Task: estimate the r2SCAN result for interstitial Br in Ru2Ge3 (Pbcn).
Answer: volume that one added Br atom takes up 28.3 Å³ and change of the cell's net moment with one Br atom added 0.00 μB

Task: estimate the r2SCAN result for BPt3Zn (P-62m).
Answer: bulk modulus 189 GPa

Task: estimate the r2SCAN+U result for V<sub>12</sub>O<sub>29</sub> (C2/m, No. 12).
Answer: formation energy -2.29 eV per atom

Task: estimate the PBEsol result for In<sub>2</sub>GeTe (I-42d, No. 122).
Answer: bulk modulus 42 GPa

Q: What does r2SCAN+rVV10 give for the Mg<sub>3</sub>MoO<sub>6</sub> (10-14) surface (R3, No. 146) (remark: may be polar)?
A: The surface energy is 1.37 J/m².

Q: What does r2SCAN give for NdPt3Cu2 (P6/mmm)?
A: The mean energy of a set of vacancies is 1.45 eV.

Q: What does the study of a defect (r2SCAN+rVV10, against HSE06's band edges) give for a Sc<sub>Sn</sub> center in MgBeSn<sub>2</sub>As<sub>4</sub> (I-4, No. 82)?
A: The defect's formation energy in mid-gap, under the growth that favours it is 1.54 eV and the defect's formation energy in mid-gap on its cheapest site, under the growth that favours it is 1.54 eV.

Q: What does r2SCAN give for Nb5Ir (Cmmm)?
A: The shear modulus is 83 GPa and the Young's modulus is 221 GPa.

Task: estimate the HSE06 result for Sr2MnHfO6 (I4/m).
Answer: calculated band gap 3.50 eV

Q: What does r2SCAN give for the Ba<sub>2</sub>O (001) surface (P4/nmm, No. 129)?
A: The ionization potential is 2.12 eV.

Q: What does r2SCAN+rVV10 give for Ag6Au7 (C2/m) (no spin)?
A: The density is 14.28 g/cm³, the cohesive energy is 3.49 eV/atom and the states at Fermi level is 0.261 per eV per atom.

Task: estimate the r2SCAN result for LuBi<sub>15</sub>V<sub>16</sub>O<sub>64</sub> (I-4m2, No. 119) (no spin).
Answer: formation energy -2.19 eV per atom

Task: estimate the r2SCAN+rVV10 result for the (110) surface of Na2In2GeSe6 (Cc) (remark: perhaps lowered by a distortion).
Answer: surface energy 0.43 J/m²

Q: What does r2SCAN give for the brownmillerite dicalcium aluminate (310) surface (remark: may be polar)?
A: The surface energy is 1.64 J/m².

Q: What does r2SCAN give for the Sr<sub>6</sub>Cd<sub>5</sub> (001) surface (I4/mmm, No. 139) (remark: on (001), N next to Sr, H to Cd and Sr)?
A: The energy of NH3's fragments side by side in r2SCAN is -1.43 eV.

Q: What does DD-r2SCANH with spin-orbit coupling give for weberite-type La<sub>3</sub>TaO<sub>7</sub> (Cmcm, No. 63)?
A: The excess of the least direct gap over the band gap by DD-r2SCANH is 0.08 eV.

Measurements on Pd3Te2 (Rh3Te2 type, Cmcm) find a density of 9.87 g/cm³ (X-ray density, X-ray diffraction).
Q: What does revTPSS give for Pd<sub>3</sub>Te<sub>2</sub> (R32, No. 155)?
A: The density is 9.19 g/cm³ and the states at Fermi level is 0.33 per eV per atom.

Q: What does PBEsol give for Ti<sub>5</sub>Si<sub>2</sub>Sb (I4/mcm, No. 140)?
A: The volume is 16.1 Å³ per atom.

When SmInS3 (orthorhombic, Pbam) is measured, the density is 5.08 g/cm³ (directly measured density).
Q: What does r2SCAN+rVV10 give for SmInS<sub>3</sub> (Pnma, No. 62)?
A: The density is 5.75 g/cm³ and the energy above competing phases is 58 meV/atom.

Task: estimate the r2SCAN result for NaMg<sub>3</sub>Al<sub>8</sub> (P3m1, No. 156).
Answer: net magnetic moment 0.00 μB per atom

Q: What does r2SCAN give for Sr<sub>3</sub>Al<sub>8</sub> (Immm, No. 71)?
A: The formation energy is -0.26 eV per atom.

Task: estimate the r2SCAN result for orthorhombic ZnSiN2 (Pna21).
Answer: density 4.91 g/cm³, energy above competing phases -206 meV/atom and cohesive energy 4.90 eV/atom

Q: What does HSE06 give for K<sub>2</sub>ZnSiTe<sub>4</sub> (I-42m, No. 121)?
A: The calculated band gap is 1.61 eV.

Q: What does HSE06 give for Mg3HgTe4 (I-42m)?
A: The calculated band gap is 2.30 eV.